Simulation summary

1. polar Pca2₁ HfO2 with cation-site fractions of 12.5% Y and 12.5% Ta, zero pressure, one Hf24Y4Ta4O64 SQS: DFT (PBEsol) (remark: not checked against measurements) Hill bulk modulus 207 GPa, Hill shear modulus 105 GPa
2. Mo (space group Im-3m), free-standing (111) nanofilm (thickness 3 nm), 33 monolayers, 300 K, transport along [1-21]: PBEsol + non-self-consistent spin-orbit coupling on rescaled r2SCAN geometries (remark: not checked against measurements) ballistic conductance per width (Fermi level shifted by -0.2 eV) 20.5 G₀/nm, ballistic conductance per width (Fermi level shifted by -0.1 eV) 21.1 G₀/nm, ballistic conductance per width (Fermi level shifted by +0.1 eV) 18.6 G₀/nm, ballistic conductance per width (Fermi level shifted by +0.2 eV) 20.5 G₀/nm
3. an extra Zn atom in fluorosilicate glass (SiOF) with 7% F, charge +2, Fermi level at mid-gap, mean over cells' lowest sites: r2SCAN meta-GGA (remark: not checked against measurements; the glass is a bond-switching model) solution energy (against bulk Zn) 3.12 eV, solution energy (against a free Zn atom) 1.64 eV
4. bare AlN(10-10) surface, surface Al atom (bonded to 3 N, and to O of the adsorbate; level with the adsorbate-free surface's top heavy atom) beside intact adsorbed MoO2Cl2, 1.08 nm⁻² coverage: r2SCAN on r2SCAN+rVV10 geometries (remark: partly dissociated, with a bond stretched by over 18%; at best metastable, as a reacted form is lower) Bader charge of Al (ground state) 2.41 e, Bader charge of Al (with the core hole, counting its charge) 2.74 e
5. NiAl (space group Pm-3m), stretched along [211], otherwise unconstrained: DFT (PBEsol) true tensile stress (at 1% tensile strain) 2.01 GPa, true tensile stress (at 2.5% tensile strain) 4.58 GPa, true tensile stress (at 5% tensile strain) 7.93 GPa, true tensile stress (at 7.5% tensile strain) 10.4 GPa, true tensile stress (at 10% tensile strain) 12.3 GPa, true tensile stress (at 12.5% tensile strain) 13.7 GPa
6. adsorbed NH on the Al-terminated (001) surface of θ-CuAl2, simulation cell of 1.46 nm² in the surface plane: RPBE//rev-vdW-DF2 (remark: not checked against measurements; the surface itself rearranges; lies above a mixture of thinner and denser layers in rev-vdW-DF2) mean formation energy per adsorbate (6.8 per nm², against NH3(g) and H2(g)) -0.87 eV
7. Rh(cyclo[CH2CH2CHCHCH2CHCHCH]) adsorbed on Rh(111): r2SCAN+rVV10//rev-vdW-DF2 (remark: the same calculation in rev-vdW-DF2 missed its lab check; the slab's lower magnetic state isn't used) formation energy (against Rh(s), CH4(g) and H2(g)) 8.21 eV
8. amorphous In-Ga-Zn oxide (In:Ga:Zn = 2:3:1), O atom (bonded to 2 In and 1 Ga; 3.54 Å from the defect) at interstitial H (charge -1; as a hydroxyl; nearest metals Ga at 2.5 Å, Ga at 2.7 Å, In at 2.8 Å, In at 3.0 Å and Ga at 3.2 Å): r2SCAN meta-GGA (remark: such values missed their lab check; a learned potential made the glass; it may ionize in a larger cell; metals trap two of the electrons, and in HSE06 such forms are almost never as stable as charge +1) quadrupole coupling C_Q of ¹⁷O 5.42 MHz, field-gradient asymmetry η 0.24
9. Ga2O3 in the amorphous state, O atom (bonded to 3 Ga; 2.70 Å from the defect) at an O vacancy holding one H (charge -1; as H on metal; the missing O was bonded to 3 Ga; nearest metals Ga at 1.3 Å, Ga at 1.6 Å, Ga at 2.6 Å, Ga at 3.5 Å and Ga at 3.5 Å): r2SCAN meta-GGA (remark: such values missed their lab check; a learned potential made the glass; metals trap two of the electrons, and in HSE06 such forms are almost never as stable as charge +1) quadrupole coupling C_Q of ¹⁷O 5.07 MHz, field-gradient asymmetry η 0.42
10. interstitial hydrogen in low-density amorphous InGaZnO4 (4.75 g/cm³), mean of 3 sites, hydroxyl O bonded to 2 In + 1 Ga, EF = E_CBM, relative to ½H2: HSE06 hybrid DFT (remark: a learned potential made the glass; not checked against measurements) formation energy (charge +1) -0.47 eV
11. second transition state in the aqueous cleavage of the Si-O bond of Si((CH2)3NH2)(OH)2-OSiH3 (a cluster model of a low-k film or a silane's monolayer) by HF2⁻, 3 further explicit waters, etchant at 1 mol/L, associative path; at this point: Si-O breaks: ωB97M-V/SMD//B3LYP-D4 Si-O Wiberg bond order (bond to the leaving group) 0.22, intrinsic atomic orbital charge on the central Si 1.83 e, intrinsic atomic orbital charge on the leaving O -1.05 e
12. clean (111)-oriented copper surface, one impact of a neutral 15 eV Ar atom, incident along the normal, on a line that passes 0.71 Å from Cu at the top and 1.90 Å from Cu at the top, slab at 0 K: r2SCAN molecular dynamics (remark: one trajectory, not a mean) greatest depth of the Ar (below the host's highest atom, negative above it) -1.10 Å, closest approach of the projectile to any Cu atom 1.56 Å, greatest recoil energy of any of the slab's Cu atoms 7.24 eV
13. gas-phase Pt(OH)⁺ production via e⁻ + Pt(OH)2 → Pt(OH)⁺ + OH + 2e⁻: B2GP-PLYP-D3(BJ)//ωB97X-D3(BJ) (remark: not checked against measurements; a ground state's spin is unsure) thermochemical threshold energy at 0 K 12.72 eV
14. wurtzite-type AlN with scandium on 33.3% of the cation sites, segregated to every second (0001) plane, no applied stress or strain, Al32Sc16N48 cell, mono-domain: DFT-LDA piezoelectric constant e33 2.21 C/m², piezoelectric constant e31 -0.68 C/m², piezoelectric constant e15 -0.31 C/m², piezoelectric constant e31,f of a clamped film -2.08 C/m²
15. amorphous In-Ga-Zn oxide (In:Ga:Zn = 1:3:2), Ga atom (neighbours O at 1.81, 1.88 and 1.90 Å; nearest metal Zn at 2.92 Å; 1.73 Å from the defect) with the most spin in its sphere at an O vacancy (charge +1; the missing O was bonded to 2 Ga and 1 Zn; nearest metals Ga at 1.7 Å, Ga at 1.8 Å, Zn at 2.0 Å, Ga at 2.7 Å and Zn at 3.4 Å): HSE06 on r2SCAN geometries (remark: a learned potential made the glass; this form is never the stable one in HSE06) net s spin on the atom (in its PAW sphere) 0.089 electrons, net p spin on the atom (in its PAW sphere) 0.108 electrons, net d spin on the atom (in its PAW sphere) 0.011 electrons
16. amorphous SiO2 with 4.1×10¹⁴ OH/cm², reaction C2H2N3* + H* → triazole at a full inhibitor layer of 1,2,4-triazole (bound by triazole + OH* → C2H2N3* + H2O; 3.4 per nm²), lateral cell area: 1.45 nm²: transition-state theory on optB88-vdW//r2SCAN+rVV10 (remark: r2SCAN+rVV10 missed its lab check on layers' densities and losses; a lower path may exist; one patch of a glass that a learned potential made; the products lie above the transition state; the slab has a lower form) Arrhenius activation energy of the forward reaction (250 °C) 0.97 eV, log10 of the rate constant of the forward reaction in s⁻¹ (250 °C) 3.2
17. Au4Al (space group P213), r2SCAN structure: PBEsol + Boltzmann transport with a constant relaxation time (remark: the same calculation in r2SCAN missed its lab check on Hall coefficients for a constant mean free path; the mean Hall coefficient's sign depends on the scattering that is assumed) ordinary weak-field Hall coefficient at 295 K (negative if electron-like) -3.61 ×10⁻¹⁰ m³/C
18. a-SiOCN (11 at.% H, Si40O40N18C10H14 supercell), reaction Si-O + H2 → Si-H + H-O of one molecule with one Si-O bond, single typical site: bond length 1.63 Å, Si under attack with 3 O and 1 C neighbors, departing O with 2 Si neighbors and a bond angle of 160°: PBE0-D3(BJ) on r2SCAN+rVV10 geometries (remark: barely checked against measurements; the glass is a bond-switching model; probably about 0.2 eV too low, to judge by coupled cluster on molecules) transition-state energy (relative to the free gas and the empty glass) 2.76 eV, activation barrier (from the molecule's lowest state beside the bond) 2.58 eV
19. gas-phase electron-impact dissociative ionization BiOF + e⁻ → F⁺ + BiO + 2e⁻: PBE0-D3(BJ)//ωB97X-D3(BJ) (remark: not checked against measurements) thermochemical threshold energy at 0 K 21.26 eV
20. HF2⁻ attack in aqueous solution that breaks the Si–Si bond of Si(OH)2-Si on a (100)-type edge of a ten-atom silicon cage passivated with hydrogen, with 3 extra explicit water molecules and 1 M etchant, via an associative route: ωB97M-V/SMD//B3LYP-D4 (remark: this method missed its lab check) gas-phase electronic part of the Gibbs energy barrier at 25 °C -123.5 kJ/mol, continuum solvation part of the Gibbs energy barrier at 25 °C 106.6 kJ/mol, zero-point part of the Gibbs energy barrier at 25 °C 8.4 kJ/mol, thermal enthalpy part of the Gibbs energy barrier at 25 °C -2.6 kJ/mol, entropic (-TΔS) part of the Gibbs energy barrier at 25 °C 61.8 kJ/mol
21. bare (110)-oriented tungsten surface, Cl atom (bonded to 3 W of the surface) of reacted SiHCl3 (split into Cl2HSi (on W) and Cl (on W)), 0.88 nm⁻² coverage: r2SCAN+rVV10 (remark: other products may be lower) shortest bond length Cl-W (to the surface) 2.48 Å, longest bond length Cl-W (to the surface) 2.59 Å, height above the adsorbate-free surface's top heavy atom 1.9 Å
22. gaseous ReOCl2, name: dichlorooxorhenium: CCSD(T)//ωB97X-D3(BJ) (remark: not checked against measurements; a ground state's spin is unsure) adiabatic ionization energy 9.09 eV
23. elementary step CH2NH* + * → CHNH* + H* on Ru(0001): optB88-vdW//rev-vdW-DF2 (remark: not checked against measurements) reaction energy (each species adsorbed separately) -0.38 eV
24. a shorted capacitor of polar (Pca21) ZrO2 (111) between W(111) electrodes, 6 cation planes thick, bcc W strained to fit the film, abrupt single-domain model, polarization counted from cubic fluorite: LDA on r2SCAN+rVV10 geometries (remark: the same calculation in HSE06 missed its lab check; the electrode is strained by up to 7.2%) electron barrier (interface that the polarization points away from) 0.65 eV, electron barrier (interface that the polarization points toward) 0.80 eV, hole barrier (interface that the polarization points away from) 3.18 eV, hole barrier (interface that the polarization points toward) 3.02 eV